Calculated properties

## RhPt3In(001) slab (Cmcm, #63), 5.9 Å film
r²SCAN+D3(BJ)-ATM results
work function: 5.12 eV

## Ru4Rh(10-11) slab (P-3m1, #164), 9.3 Å film
HISS results
calculated VBM–CBM gap: 0.00 eV

## monoclinic double perovskite Sr2CoWO6, vanadium-on-tungsten substitution, 1 in 4
LC-ωPBE results
calculated occupied-unoccupied gap: 5.994 eV
cell spin magnetic moment: 13 μB
maximum local spin moment: 3.209 μB

## FePt5(10-10) slab (P-62m, #189), 16.5 Å film
PBEsol results
surface energy γ: 2.38 J m-2

## YZr5Zn6 (Immm), neutral Zn vacancy (next to 1 Y, 6 Zn and 7 Zr), 24-atom cell, from the pure elements
r2SCAN results
formation energy E_f: 1.90 eV

## Y5InGa2 (Fmmm, #69), thallium-on-indium substitution (TlIn), 1 in 4
HSEsol results
electronic DOS in a window of about ±0.4 eV centered on the Fermi energy: 0.631 states/eV per atom

## CdHg3Se4 (Pmn21, #31), phosphorus-on-selenium substitution (PSe) (site 1 of 3), 1 in 16
HSE06 results
remark: doubtful: it includes the strain energy of another functional's geometry
energy of substitution: 1.90 eV

## Sn6SiGe3 (Imm2, #44)
PBEsol results
V/N: 29.5 Å³ per atom